At the hybrid DFT (HSE06) level, K3BaAc2O6 (C2/m) shows a sizes of the largest moments within atomic spheres (O) of 0.42 μB.
According to hybrid DFT (HSE06), YMn2O6 (P-31m, trigonal) has a sizes of the largest moments within atomic spheres (Mn) of 2.67 μB and a sizes of the largest moments within atomic spheres (O) of 0.60 μB.
According to hybrid DFT (HSE06), Ca3BiO6 (R-3, rhombohedral) has a sizes of the largest moments within atomic spheres (O) of 0.38 μB.
At the hybrid DFT (HSE06) level, Ba2NiRuO6 (R-3m, rhombohedral) shows a sizes of the largest moments within atomic spheres (Ni) of 1.71 μB, a sizes of the largest moments within atomic spheres (Ru) of 1.26 μB and a sizes of the largest moments within atomic spheres (O) of 0.16 μB.
At the hybrid DFT (HSE06) level, FrV2Cl8 (C2/m, monoclinic) shows a sizes of the largest moments within atomic spheres (V) of 1.68 μB.
According to hybrid DFT (HSE06), Na2Ca3BiO6 (C2/m) has a sizes of the largest moments within atomic spheres (O) of 0.15 μB and a sizes of the largest moments within atomic spheres (Bi) of 0.12 μB.
According to hybrid DFT (HSE06), SrPtAsO6 (P312, trigonal) has a sizes of the largest moments within atomic spheres (Pt) of 0.37 μB and a sizes of the largest moments within atomic spheres (O) of 0.18 μB.
According to hybrid DFT (HSE06), Co2FeO4 (P4_122, tetragonal) has a sizes of the largest moments within atomic spheres (Fe) of 4.03 μB, a sizes of the largest moments within atomic spheres (Co) of 2.47 μB and a sizes of the largest moments within atomic spheres (O) of 0.15 μB.
At the hybrid DFT (HSE06) level, Cu2NiBr8 (P-1, triclinic) shows a sizes of the largest moments within atomic spheres (Ni) of 1.63 μB, a sizes of the largest moments within atomic spheres (Cu) of 0.54 μB and a sizes of the largest moments within atomic spheres (Br) of 0.14 μB.
According to hybrid DFT (HSE06), 4H-BaRhO3 (P63/mmc) has a sizes of the largest moments within atomic spheres (Rh) of 0.62 μB and a sizes of the largest moments within atomic spheres (O) of 0.20 μB.
According to hybrid DFT (HSE06), Ba3MgPt2O9 (P6_3/mmc, hexagonal) has a sizes of the largest moments within atomic spheres (Pt) of 0.35 μB and a sizes of the largest moments within atomic spheres (O) of 0.24 μB.